Q: What does r2SCAN on HSE06 geometries give for Fe on Ga's site next to a vacancy of Ga in wurtzite GaN in P63mc (charge -2, spin 3, about C1 symmetry, nucleus: Ga with 4 N at 1.92 to 1.96 Å, 4.5 Å from the atom with the most spin)?
A: The quadrupole coupling eQVzz/h of ⁶⁹Ga is 13.3 MHz and the net spin on the atom (in its Voronoi cell) is -0.006 electrons.